tetragonal Al2BeC2 in I-42d, no. 122, carriers: electrons / full matrix elements in PBEsol, on HSE06's bands / full-matrix-element electron mobility: 1700 cm2/V·s
CuCdZnAlTe4 in I-4 / full matrix elements in PBEsol, on HSE06's bands / full-matrix-element electron mobility: 1400 cm2/V·s
cubic ordered Hg0.25Zn0.75S in P-43m, no. 215, carriers: electrons / full matrix elements in PBEsol, on HSE06's bands / full-matrix-element electron mobility: 410 cm2/V·s
tetragonal Sn2BeMgP4 in I-4, no. 82 / full matrix elements in PBEsol, on HSE06's bands / full-matrix-element electron mobility: 530 cm2/V·s
tetragonal magnesium tin nitride in I-42d, no. 122 / full matrix elements in PBEsol, on HSE06's bands / full-matrix-element electron mobility: 1300 cm2/V·s